DFT results

With PBE0, we obtain for Sr₂HfZrO₆ in P4/mbm, no. 127 (remark: doubtful: it includes the strain energy of another functional's geometry) an energy relative to the I4/m order of 0.127 meV/atom.
With r2SCANh, we obtain for Ba₂TiSnO₆ in Fm3̄m, no. 225 (+2.4% isotropic strain within the (001) plane) a calculated smallest direct gap of 4.015 eV.
With GFN1-xTB (tight binding), we obtain for In₂Ga₃P₅ in R3m, no. 160 (4 GPa) a lowest optical phonon at the zone centre (negative if imaginary) of 30.48 cm⁻¹.
Calculations on Ti2P3I3 in Pm (on the lattice of Hf2P3I3) with HSE06 hybrid DFT yield a calculated band gap of 0.00 eV.
Calculations on La₂PbZrO₆ in R3̄, no. 148 with r2SCAN+rVV10 yield a formation energy of -3.17 eV/atom.
Calculations on Na₃Ag₂F₅ in Immm, no. 71 (uniaxial strain ∥ [001]: -2%) with DFT (PBE) yield a volume of 14.2 Å³/atom.
Calculations on NiCu₃ in Pm3̄m, no. 221 (in the unit cell of PtCu₃) with EAM (force field) (remark: without LO-TO splitting) yield a highest zone-center phonon frequency of 279 cm-1.
With rigid-ion Morse (force field), we obtain for CuAlO₂ in R3m, no. 160 a lowest optical phonon at the zone centre (negative if imaginary) of 120.8 cm⁻¹.
Calculations on In₂GaAlS₆ in R3, no. 146 (R3 configuration, 88% heteroatomic pairs) with DFT (PBEsol) yield a density of 4.384 g/cm³, a mean distance to the nearest neighbour of 2.432 Å, a lattice constant a of 6.334 Å and a lattice constant c of 33.92 Å.
Calculations on InAlPSb in Pmm2, no. 25 (+1.5% [010]/[100] shear strain) with LAK yield a calculated smallest direct gap of 0.688 eV.
With PET-OMAD-S (machine-learned potential), we obtain for a sheet of GeSc2Se2Te2 (remark: doubtful: it includes the strain energy of another functional's geometry) a formation energy of -1.01 eV/atom.
With SevenNet-0 (machine-learned potential), we obtain for NbBGe₂ in R3m, no. 160 (5 GPa) a volume of 14.7 Å³/atom.
Calculations on V₃PdCu₃In in P4mm, no. 99 with DFT-LDA yield a volume of 13.2 Å³/atom.
Calculations on In₃GaAs₂Sb₂ in Cm, no. 8 (+1.2% isotropic strain within the (010) plane) with r2SCAN meta-GGA yield a lattice constant a of 14.77 Å, a lattice constant b of 4.369 Å, a lattice constant c of 7.738 Å, a density of 5.455 g/cm³, a mean distance to the nearest neighbour of 2.621 Å and a shortest distance from In to its first shell of neighbours of 2.654 Å.
Calculations on Fe4Ni in R-3m (at 4.5 GPa) with DFT (PBE) (remark: doubtful) yield a density of states within about 0.2 eV of the Fermi level of 1.431 states/eV per atom, a spin polarisation near the Fermi level of 2.90 % and a largest spin moment on one atom of 2.073 μB.
Calculations on a sheet of Mn2AsPSe6 (on the lattice of Mn2AsPS6) with DFT (PBEsol) yield a mean distance to the nearest neighbour of 2.376 Å, a height between the outermost atoms of 4.133 Å and a mean distance from the Se site to its first shell of neighbours of 2.403 Å.
Calculations on Sc₂InN₃ in C2/m, no. 12 (C2/m configuration, 50% heteroatomic pairs) with DFT (PBE) yield a formation energy of -1.13 eV/atom.
Calculations on HfZr₄O₁₀ in R3̄m, no. 166 with r2SCAN meta-GGA yield a formation energy of -3.70 eV/atom.
With r2SCAN meta-GGA, we obtain for W2PtNi in Pmmm (+1.5% biaxial strain in the (001) plane) (remark: doubtful) an energy relative to the unstrained cell of 12.29 meV/atom.
Calculations on MoSnS₄ in P6̄m2, no. 187 with r2SCAN+D3(BJ) yield a formation energy of -0.57 eV/atom.
Calculations on Cd2Zn6S5Se3 in P3m1 with DFT (PBEsol) yield a calculated band gap of 0.77 eV.
Calculations on a sheet of ZrSSe with DFT-LDA yield an ionization energy of 5.92 eV.
Calculations on CaMg2Sb2 in P-3m1 (-1.5% biaxial strain in the (0001) plane) with HSE06@PBE yield a calculated smallest direct gap of 2.338 eV.
Calculations on CaF2-type CoSi₂ with AM05 (remark: without LO-TO splitting) yield a highest zone-center phonon frequency of 356 cm-1.